First-principles data

When the reaction O-H* + SiMe3(NEt2) → O-SiMe3* + HNEt2 (SiMe3(NEt2) = (diethylamino)trimethylsilane) on amorphous SiO2 with 4.1 OH/nm² (1.45 nm² surface unit cell) is calculated with r2SCAN+rVV10 (remark: one patch of a glass that a learned potential made; the reference surface relaxed to a lower form; the slab has a lower form), the H-N distance at the transition state (a bond that the reaction forms) is 1.02 Å, the Si-O distance at the transition state (a bond that the reaction forms) is 1.88 Å, the O-H distance at the transition state (a bond that the reaction breaks) is 2.32 Å, the Si-N distance at the transition state (a bond that the reaction breaks) is 2.14 Å, the lower bound on the transition state's imaginary frequency is 64 cm-1 and the zero-point correction to the transition-state energy (relative to the separated reactants) is 0.15 eV.